DFT results

compound & space group & system & method & remark & result \\
\hline
alpha-quartz GeO$_2$ & - & P$_{Ge}$–V$_{Ge}$, charge -1, C1 symmetry, atom: the defect's P, with 4 O as neighbours & DFT-r2SCAN & further local modes may be missing & single-atom (Einstein) wavenumber (stiffest axis, with all other atoms held) 875 cm-1; single-atom (Einstein) wavenumber (middle axis, with all other atoms held) 659 cm-1; single-atom (Einstein) wavenumber (softest axis, with all other atoms held) 629 cm-1 \\
alpha-Al2O3 & R-3c & C on Al's site next to C on Al's site, charge -2, Ci symmetry, atom: one of the defect's two C, with 1 C and 2 O as neighbours & DFT-r2SCAN & - & single-atom (Einstein) wavenumber (stiffest axis, with all other atoms held) 1503 cm-1; single-atom (Einstein) wavenumber (middle axis, with all other atoms held) 1135 cm-1; single-atom (Einstein) wavenumber (softest axis, with all other atoms held) 522 cm-1 \\
wurtzite AlN & P63mc & interstitial N, charge 0, Cs symmetry, atom: the defect's N, with 1 N and 3 Al as neighbours & DFT-r2SCAN & - & single-atom (Einstein) wavenumber (stiffest axis, with all other atoms held) 890 cm-1; single-atom (Einstein) wavenumber (middle axis, with all other atoms held) 700 cm-1; single-atom (Einstein) wavenumber (softest axis, with all other atoms held) 436 cm-1 \\
GaN & - & Zn$_{Ga}$–F$_{i}$, charge -1, Cs symmetry, atom: the defect's F, with 1 Zn, 4 Ga and 6 N as neighbours & DFT-r2SCAN & - & single-atom (Einstein) wavenumber (stiffest axis, with all other atoms held) 453 cm-1; single-atom (Einstein) wavenumber (middle axis, with all other atoms held) 346 cm-1; single-atom (Einstein) wavenumber (softest axis, with all other atoms held) 323 cm-1 \\
4H-SiC & P63mc & Mg on Si's site next to P on Si's site, 4H polytype, charge 0, C1 symmetry, atom: the defect's P, with 4 C as neighbours & RPBE at r2SCAN's lattice & - & single-atom (Einstein) wavenumber (stiffest axis, with all other atoms held) 553 cm-1 \\
Ge & - & N$_{Ge}$–O$_{i}$, at the measured lattice, charge -1, C1 symmetry, atom: the defect's O, with 2 Ge as neighbours & DFT-r2SCAN & - & single-atom (Einstein) wavenumber (stiffest axis, with all other atoms held) 793 cm-1; single-atom (Einstein) wavenumber (middle axis, with all other atoms held) 350 cm-1; single-atom (Einstein) wavenumber (softest axis, with all other atoms held) 132 cm-1 \\
InP & - & N$_{P}$–O$_{P}$, charge +1, Cs symmetry, atom: the defect's N, with 4 In as neighbours & DFT-r2SCAN & the structure may be metastable in r2SCAN & single-atom (Einstein) wavenumber (stiffest axis, with all other atoms held) 475 cm-1; single-atom (Einstein) wavenumber (middle axis, with all other atoms held) 415 cm-1; single-atom (Einstein) wavenumber (softest axis, with all other atoms held) 385 cm-1 \\
zinc-blende SiGe & - & P$_{Ge}$–F$_{i}$, an ordered alloy, charge 0, C3v symmetry, atom: the defect's P, with 4 Si as neighbours & DFT-r2SCAN & - & single-atom (Einstein) wavenumber (stiffest axis, with all other atoms held) 321 cm-1; single-atom (Einstein) wavenumber (middle axis, with all other atoms held) 321 cm-1; single-atom (Einstein) wavenumber (softest axis, with all other atoms held) 260 cm-1 \\
zinc-blende GaAs & F-43m & N on As's site next to interstitial H, charge 0, C3v symmetry, atom: the defect's H, with 1 N as neighbours & DFT-r2SCAN & - & single-atom (Einstein) wavenumber (stiffest axis, with all other atoms held) 2792 cm-1; single-atom (Einstein) wavenumber (middle axis, with all other atoms held) 946 cm-1; single-atom (Einstein) wavenumber (softest axis, with all other atoms held) 946 cm-1 \\
BN & F$\bar{4}$3m & Si$_{B}$–V$_{B}$, charge -2, Cs symmetry, atom: the defect's Si, with 4 N as neighbours & DFT-r2SCAN & - & single-atom (Einstein) wavenumber (stiffest axis, with all other atoms held) 787 cm-1; single-atom (Einstein) wavenumber (middle axis, with all other atoms held) 679 cm-1; single-atom (Einstein) wavenumber (softest axis, with all other atoms held) 581 cm-1 \\
Si & - & Se$_{Si}$–Cl$_{i}$, charge 0, Cs symmetry, atom: the defect's Cl, with 1 Si as neighbours & DFT-r2SCAN & a nearby empty level may soften the modes too much & single-atom (Einstein) wavenumber (stiffest axis, with all other atoms held) 434 cm-1; single-atom (Einstein) wavenumber (middle axis, with all other atoms held) 107 cm-1; single-atom (Einstein) wavenumber (softest axis, with all other atoms held) 69 cm-1 \\
C & Fd-3m & Be on C's site next to interstitial H, charge 0, Cs symmetry, atom: the defect's H, with 1 C and 1 Be as neighbours & DFT-r2SCAN & may depend on the cell's size and k-points & single-atom (Einstein) wavenumber (stiffest axis, with all other atoms held) 2832 cm-1; single-atom (Einstein) wavenumber (middle axis, with all other atoms held) 2038 cm-1; single-atom (Einstein) wavenumber (softest axis, with all other atoms held) 867 cm-1 \\
monoclinic ZrO2 & P21/c & S on O's site, charge +2, at a 3-fold site of O, C1 symmetry, atom: the defect's S, with 1 O and 3 Zr as neighbours & HSE06 at r2SCAN's lattice & - & single-atom (Einstein) wavenumber (stiffest axis, with all other atoms held) 488 cm-1 \\
HfO$_2$ & Pca2$_1$ & C$_{O}$–Mg$_{Hf}$, charge +4, at a 4-fold site of O, C1 symmetry, atom: the defect's Mg, with 4 O, 1 C and 1 Hf as neighbours & DFT-r2SCAN & - & single-atom (Einstein) wavenumber (stiffest axis, with all other atoms held) 511 cm-1; single-atom (Einstein) wavenumber (middle axis, with all other atoms held) 426 cm-1; single-atom (Einstein) wavenumber (softest axis, with all other atoms held) 191 cm-1 \\
anatase TiO$_2$ & I4$_1$/amd & Al$_{Ti}$–N$_{O}$, charge +1, C1 but nearly Cs symmetry, atom: the defect's N, with 1 O, 1 Al and 1 Ti as neighbours & DFT-r2SCAN & - & single-atom (Einstein) wavenumber (stiffest axis, with all other atoms held) 872 cm-1; single-atom (Einstein) wavenumber (middle axis, with all other atoms held) 698 cm-1; single-atom (Einstein) wavenumber (softest axis, with all other atoms held) 296 cm-1 \\
sinoite (Si$_2$N$_2$O) & - & P$_{Si}$–P$_{Si}$, charge 0, C1 symmetry, atom: the defect's P, with 3 N and 1 O as neighbours & DFT-r2SCAN & - & single-atom (Einstein) wavenumber (stiffest axis, with all other atoms held) 793 cm-1; single-atom (Einstein) wavenumber (middle axis, with all other atoms held) 634 cm-1; single-atom (Einstein) wavenumber (softest axis, with all other atoms held) 595 cm-1 \\
romarchite (SnO) & - & In$_{Sn}$–N$_{O}$, charge -1, Cs symmetry, atom: the defect's N, with 3 Sn and 1 In as neighbours & DFT-r2SCAN & - & single-atom (Einstein) wavenumber (stiffest axis, with all other atoms held) 542 cm-1; single-atom (Einstein) wavenumber (middle axis, with all other atoms held) 523 cm-1; single-atom (Einstein) wavenumber (softest axis, with all other atoms held) 426 cm-1 \\
GaP & - & H$_{i}$–H$_{i}$, charge 0, D2d symmetry, atom: one of the defect's two H, with 1 H as neighbours & DFT-r2SCAN & - & single-atom (Einstein) wavenumber (stiffest axis, with all other atoms held) 2943 cm-1; single-atom (Einstein) wavenumber (middle axis, with all other atoms held) 733 cm-1; single-atom (Einstein) wavenumber (softest axis, with all other atoms held) 394 cm-1 \\
beta-Ga$_2$O$_3$ & - & Al$_{Ga}$–O$_{i}$, charge 0, at a 6-fold site of Ga and a 3-fold site of O, C1 symmetry, atom: the defect's Al, with 6 O as neighbours & DFT-r2SCAN & - & single-atom (Einstein) wavenumber (stiffest axis, with all other atoms held) 506 cm-1; single-atom (Einstein) wavenumber (middle axis, with all other atoms held) 428 cm-1; single-atom (Einstein) wavenumber (softest axis, with all other atoms held) 391 cm-1 \\
AlAs & - & Si$_{Al}$–H$_{i}$, charge 0, C3v symmetry, atom: the defect's Si, with 1 H and 4 As as neighbours & DFT-r2SCAN & - & single-atom (Einstein) wavenumber (stiffest axis, with all other atoms held) 372 cm-1; single-atom (Einstein) wavenumber (middle axis, with all other atoms held) 372 cm-1; single-atom (Einstein) wavenumber (softest axis, with all other atoms held) 348 cm-1 \\
wurtzite BeO & P6$_3$mc & B$_{Be}$–F$_{O}$, charge 0, C1 symmetry, atom: the defect's F, with 3 Be as neighbours & DFT-r2SCAN & - & single-atom (Einstein) wavenumber (stiffest axis, with all other atoms held) 429 cm-1; single-atom (Einstein) wavenumber (middle axis, with all other atoms held) 396 cm-1; single-atom (Einstein) wavenumber (softest axis, with all other atoms held) 368 cm-1 \\
CdTe & - & V$_{Cd}$–H$_{i}$, charge +1, Cs symmetry, atom: the defect's H, with 1 Te as neighbours & DFT-r2SCAN & - & single-atom (Einstein) wavenumber (stiffest axis, with all other atoms held) 2069 cm-1; single-atom (Einstein) wavenumber (middle axis, with all other atoms held) 378 cm-1; single-atom (Einstein) wavenumber (softest axis, with all other atoms held) 375 cm-1 \\
cubic Y2O3 & Ia-3 & N on O's site next to interstitial H, charge 0, C1 symmetry, atom: the defect's H, with 1 N and 3 Y as neighbours & DFT-r2SCAN & - & single-atom (Einstein) wavenumber (stiffest axis, with all other atoms held) 3172 cm-1; single-atom (Einstein) wavenumber (middle axis, with all other atoms held) 886 cm-1; single-atom (Einstein) wavenumber (softest axis, with all other atoms held) 694 cm-1 \\
bixbyite In$_2$O$_3$ & - & Ti$_{In}$–O$_{i}$, charge -1, C1 symmetry, atom: the defect's O, with 1 Ti, 2 In and 4 O as neighbours & DFT-r2SCAN & - & single-atom (Einstein) wavenumber (stiffest axis, with all other atoms held) 696 cm-1; single-atom (Einstein) wavenumber (middle axis, with all other atoms held) 521 cm-1; single-atom (Einstein) wavenumber (softest axis, with all other atoms held) 258 cm-1 \\